We ran rev-vdW-DF2 on Ni(CH3NC(CH3)NCH2) on the Al-terminated NiAl(100) surface and found that its nickel–nitrogen bond length in the adsorbate is 2.19 angstrom.